Simulation summary

the strontium nickel thallium oxide Sr₂NiTl₂O₆ (I4/mmm, No. 139) was studied in PBE+U, where its volume equals 15.2 Å³/atom.